DFT results

- RuNiSi2 (Pmn21): PBEsol (remark: doubtful: it includes the strain energy of another functional's geometry) enthalpy of formation -0.65 eV per atom
- ZrSnS4 (P3m1): rev-vdW-DF2 enthalpy of formation -1.11 eV per atom
- GeScSbSe4 (R3m): vdW-DF-C09 enthalpy of formation -0.50 eV per atom
- ZrTi3TaN5 (I4mm): MACE-MPA-0 (machine-learned potential) enthalpy of formation -1.58 eV per atom
- Mg4TiSiO8 (P3m1): PBEsol enthalpy of formation -2.88 eV per atom
- K2MgSiO4 (F-43m): MACE-MPA-0 (machine-learned potential) enthalpy of formation -2.50 eV per atom
- BeBi3PS4 (P-43m): LDA enthalpy of formation -0.26 eV per atom
- CuAlSn2P4 (I-4): PBE (remark: doubtful: it includes the strain energy of another functional's geometry) enthalpy of formation -0.21 eV per atom
- Na2AgAl3O6 (C2/m), C2/m configuration, 56% heteroatomic pairs: PBE (remark: doubtful: it includes the strain energy of another functional's geometry) enthalpy of formation -2.26 eV per atom
- ScAlO3 (R32): PBE (remark: doubtful: it includes the strain energy of another functional's geometry) enthalpy of formation -3.16 eV per atom
- NbRu (P63/mmc): PBE (remark: doubtful: it includes the strain energy of another functional's geometry) enthalpy of formation 0.17 eV per atom
- SrTi2SnO6 (Fm-3m): SevenNet-0 (machine-learned potential) enthalpy of formation -2.70 eV per atom
- Cs6OBr4 (R-3c): SevenNet-0 (machine-learned potential) enthalpy of formation -1.67 eV per atom
- Au2FI (Amm2): PBE+D3(BJ) enthalpy of formation -0.33 eV per atom
- ZrSi2Ge3 (I-4m2): SCAN (remark: doubtful: it includes the strain energy of another functional's geometry) enthalpy of formation 0.24 eV per atom
- ScTaCd2As2 (F222): PBEsol enthalpy of formation -0.13 eV per atom